Relaxed structures from a DFT study of atomic H adsorbed on Mo(321) precovered with 6.3 I per nm²

They can include metastable forms and reference structures, such as a clean host or a free molecule. Learned potentials proposed many of the starting structures, and made any amorphous part.

A slab (HI7Mo66), relaxed in rev-vdW-DF2 with the first 30 atoms held:
74
Lattice="9.9571 0 0 -1.9914 11.1768 0 0 0 25" pbc="T T F"
Mo 0 0 6
Mo 7.966 1.863 6
Mo 5.974 3.726 6
Mo 3.983 5.588 6
Mo 1.991 7.451 6
Mo 0 9.314 6
Mo 2.987 0.532 6.841
Mo 0.996 2.395 6.841
Mo 8.961 4.258 6.841
Mo 6.97 6.121 6.841
Mo 4.978 7.983 6.841
Mo 2.987 9.846 6.841
Mo 5.974 1.065 7.683
Mo 3.983 2.927 7.683
Mo 1.991 4.79 7.683
Mo 0 6.653 7.683
Mo 7.966 8.516 7.683
Mo 5.974 10.379 7.683
Mo 8.961 1.597 8.525
Mo 6.97 3.46 8.525
Mo 4.978 5.322 8.525
Mo 2.987 7.185 8.525
Mo 0.996 9.048 8.525
Mo -0.996 10.911 8.525
Mo 3.983 0.266 9.366
Mo 1.991 2.129 9.366
Mo 0 3.992 9.366
Mo 7.966 5.854 9.366
Mo 5.974 7.717 9.366
Mo 3.983 9.58 9.366
Mo 6.985 0.802 10.228
Mo 4.989 2.66 10.209
Mo 3.011 4.534 10.212
Mo 1.029 6.392 10.209
Mo -0.99 8.257 10.21
Mo 6.986 10.104 10.22
Mo 0.042 1.309 11.039
Mo 2.035 8.766 11.047
Mo 8.002 3.173 11.052
Mo 6.024 5.03 11.076
Mo 4.039 6.909 11.068
Mo 0.031 10.633 11.071
Mo 3.002 1.877 11.871
Mo 1.037 3.724 11.882
Mo -0.978 5.576 11.869
Mo 7.002 7.447 11.913
Mo 5.006 9.315 11.899
Mo 2.982 11.168 11.901
Mo 7.957 0.454 12.727
Mo 4.027 4.215 12.749
Mo 1.997 6.071 12.728
Mo 0.023 7.926 12.711
Mo 5.97 2.309 12.784
Mo 7.979 9.806 12.79
Mo 8.988 2.899 13.426
Mo 0.943 1.126 13.481
Mo 7.042 4.862 13.505
Mo 4.954 6.706 13.506
Mo 2.996 8.528 13.477
Mo 1.011 10.447 13.469
Mo 3.88 1.564 14.309
Mo 1.962 3.439 14.322
Mo 0.02 5.374 14.3
Mo 7.965 7.07 14.306
Mo 5.911 9.072 14.375
Mo 3.949 10.874 14.376
I 7.093 2.756 15.454
I 1 7.995 15.476
I 4.037 4.959 15.573
I -1.89 10.761 15.605
H 4.954 9.981 15.676
I 4.39 0.325 16.738
I 0.581 4.046 16.741
I 6.714 7.504 16.729

A slab (HI7Mo66), relaxed in rev-vdW-DF2 with the first 30 atoms held:
74
Lattice="9.9571 0 0 -1.9914 11.1768 0 0 0 25" pbc="T T F"
Mo 0 0 6
Mo 7.966 1.863 6
Mo 5.974 3.726 6
Mo 3.983 5.588 6
Mo 1.991 7.451 6
Mo 0 9.314 6
Mo 2.987 0.532 6.841
Mo 0.996 2.395 6.841
Mo 8.961 4.258 6.841
Mo 6.97 6.121 6.841
Mo 4.978 7.983 6.841
Mo 2.987 9.846 6.841
Mo 5.974 1.065 7.683
Mo 3.983 2.927 7.683
Mo 1.991 4.79 7.683
Mo 0 6.653 7.683
Mo 7.966 8.516 7.683
Mo 5.974 10.379 7.683
Mo 8.961 1.597 8.525
Mo 6.97 3.46 8.525
Mo 4.978 5.322 8.525
Mo 2.987 7.185 8.525
Mo 0.996 9.048 8.525
Mo -0.996 10.911 8.525
Mo 3.983 0.266 9.366
Mo 1.991 2.129 9.366
Mo 0 3.992 9.366
Mo 7.966 5.854 9.366
Mo 5.974 7.717 9.366
Mo 3.983 9.58 9.366
Mo 6.996 0.798 10.219
Mo 4.995 2.654 10.21
Mo 3.003 4.53 10.203
Mo 1.021 6.389 10.22
Mo -0.99 8.253 10.218
Mo 6.988 10.102 10.215
Mo 0.054 1.314 11.042
Mo 8.012 3.178 11.044
Mo 6.015 5.034 11.062
Mo 4.03 6.907 11.063
Mo 2.031 8.756 11.056
Mo 0.041 10.623 11.082
Mo 3.014 1.868 11.882
Mo 1.048 3.725 11.878
Mo -0.992 5.57 11.879
Mo 6.986 7.447 11.948
Mo 5.006 9.316 11.883
Mo 2.999 11.145 11.916
Mo 8 0.487 12.71
Mo 5.988 2.322 12.734
Mo 4.035 4.222 12.73
Mo 2.007 6.06 12.745
Mo -0.003 7.906 12.753
Mo 7.993 9.809 12.789
Mo 8.968 2.9 13.441
Mo 0.991 1.137 13.479
Mo 6.981 4.806 13.495
Mo 4.948 6.717 13.501
Mo 2.972 8.465 13.482
Mo 1.041 10.433 13.472
Mo 3.892 1.638 14.294
Mo 1.99 3.417 14.343
Mo -0.003 5.29 14.294
Mo 7.887 7.096 14.332
Mo 4.034 10.851 14.304
Mo 5.91 9.125 14.372
H 8.153 5.395 15.102
I 7.253 2.04 15.476
I 4.336 4.716 15.54
I 1.036 7.745 15.489
I -1.762 10.658 15.572
I 4.265 0.073 16.591
I 0.664 3.935 16.742
I 6.474 7.675 16.749

A slab (HI7Mo66), relaxed in rev-vdW-DF2 with the first 30 atoms held:
74
Lattice="9.9571 0 0 -1.9914 11.1768 0 0 0 25" pbc="T T F"
Mo 0 0 6
Mo 7.966 1.863 6
Mo 5.974 3.726 6
Mo 3.983 5.588 6
Mo 1.991 7.451 6
Mo 0 9.314 6
Mo 2.987 0.532 6.841
Mo 0.996 2.395 6.841
Mo 8.961 4.258 6.841
Mo 6.97 6.121 6.841
Mo 4.978 7.983 6.841
Mo 2.987 9.846 6.841
Mo 5.974 1.065 7.683
Mo 3.983 2.927 7.683
Mo 1.991 4.79 7.683
Mo 0 6.653 7.683
Mo 7.966 8.516 7.683
Mo 5.974 10.379 7.683
Mo 8.961 1.597 8.525
Mo 6.97 3.46 8.525
Mo 4.978 5.322 8.525
Mo 2.987 7.185 8.525
Mo 0.996 9.048 8.525
Mo -0.996 10.911 8.525
Mo 3.983 0.266 9.366
Mo 1.991 2.129 9.366
Mo 0 3.992 9.366
Mo 7.966 5.854 9.366
Mo 5.974 7.717 9.366
Mo 3.983 9.58 9.366
Mo 6.995 0.801 10.22
Mo 4.984 2.665 10.219
Mo 3.005 4.514 10.215
Mo 1.022 6.386 10.219
Mo -0.98 8.242 10.209
Mo 6.985 10.118 10.203
Mo 4.037 6.902 11.043
Mo 2.037 8.767 11.043
Mo 0.047 1.319 11.063
Mo 8.005 3.167 11.057
Mo 6.016 5.034 11.081
Mo 0.04 10.623 11.062
Mo 3.003 1.86 11.948
Mo 1.024 3.727 11.882
Mo -0.984 5.557 11.916
Mo 6.998 7.457 11.883
Mo 5.031 9.313 11.878
Mo 2.99 11.159 11.877
Mo 7.981 0.471 12.745
Mo 2.025 6.074 12.711
Mo 0.014 7.912 12.734
Mo 8.018 9.81 12.731
Mo 5.972 2.317 12.755
Mo 4.011 4.221 12.788
Mo 2.992 8.488 13.441
Mo 0.964 1.127 13.501
Mo 8.947 2.876 13.484
Mo 7.016 4.845 13.471
Mo 4.974 6.725 13.481
Mo 1.006 10.395 13.491
Mo 3.906 1.508 14.331
Mo 0.05 5.262 14.303
Mo 7.874 7.229 14.296
Mo 5.971 9.005 14.342
Mo 3.974 10.876 14.294
Mo 1.928 3.536 14.373
H 2.179 10.983 15.108
I 7.014 2.149 15.491
I 1.276 7.624 15.477
I -1.638 10.302 15.541
I 4.212 5.067 15.572
I 8.243 5.656 16.588
I 2.49 2.086 16.749
I 4.643 9.522 16.741

A slab (HI7Mo66), relaxed in rev-vdW-DF2 with the first 30 atoms held:
74
Lattice="9.9571 0 0 -1.9914 11.1768 0 0 0 25" pbc="T T F"
Mo 0 0 6
Mo 7.966 1.863 6
Mo 5.974 3.726 6
Mo 3.983 5.588 6
Mo 1.991 7.451 6
Mo 0 9.314 6
Mo 2.987 0.532 6.841
Mo 0.996 2.395 6.841
Mo 8.961 4.258 6.841
Mo 6.97 6.121 6.841
Mo 4.978 7.983 6.841
Mo 2.987 9.846 6.841
Mo 5.974 1.065 7.683
Mo 3.983 2.927 7.683
Mo 1.991 4.79 7.683
Mo 0 6.653 7.683
Mo 7.966 8.516 7.683
Mo 5.974 10.379 7.683
Mo 8.961 1.597 8.525
Mo 6.97 3.46 8.525
Mo 4.978 5.322 8.525
Mo 2.987 7.185 8.525
Mo 0.996 9.048 8.525
Mo -0.996 10.911 8.525
Mo 3.983 0.266 9.366
Mo 1.991 2.129 9.366
Mo 0 3.992 9.366
Mo 7.966 5.854 9.366
Mo 5.974 7.717 9.366
Mo 3.983 9.58 9.366
Mo 6.989 0.8 10.231
Mo 5.005 2.65 10.21
Mo 3.019 4.528 10.203
Mo 1.012 6.382 10.204
Mo -0.979 8.25 10.213
Mo 6.988 10.115 10.204
Mo 8.006 3.174 11.043
Mo 4.038 6.912 11.041
Mo 0.043 1.294 11.074
Mo 6.037 5.036 11.063
Mo 2.036 8.766 11.068
Mo 0.037 10.626 11.067
Mo 2.996 1.855 11.882
Mo 1.016 3.695 11.879
Mo -0.958 5.574 11.906
Mo 7.007 7.451 11.874
Mo 5.004 9.307 11.896
Mo 2.973 11.171 11.929
Mo 7.949 0.467 12.749
Mo 4.053 4.24 12.658
Mo 2.016 6.047 12.712
Mo 0.02 7.924 12.75
Mo 7.98 9.808 12.749
Mo 6.019 2.341 12.784
Mo 0.992 1.044 13.53
Mo 9.002 2.964 13.453
Mo 6.993 4.816 13.49
Mo 4.98 6.676 13.487
Mo 3.008 8.51 13.488
Mo 1.033 10.427 13.531
Mo 2.067 3.445 14.238
H 1.144 8.629 14.22
Mo 3.924 1.742 14.294
Mo -0.034 5.327 14.339
Mo 8.029 7.15 14.319
Mo 5.867 8.997 14.322
Mo 3.946 10.795 14.391
I 2.945 5.97 15.499
I 6.061 3.108 15.624
I -1.717 9.735 15.585
I 0.186 2.348 16.046
I 1.603 11.152 16.369
I 8.826 6.097 16.814
I 4.768 9.419 16.817
